Calculated properties

Crystal & Symmetry & Theory & Elastic stiffness c44 [GPa] & Polycrystalline Poisson's ratio ν (Hill average) & Longitudinal acoustic velocity (polycrystalline average) [km/s] & S-wave velocity of the polycrystalline material [km/s] & Debye temperature from elastic wave velocities [K] \\
\hline
Al2 Ga1 Ge1 La2 & P-6m2 & PET-OMAD-S (machine-learned potential) & 48.68 & 0.230 & 4.677 & 2.770 & 320.2 \\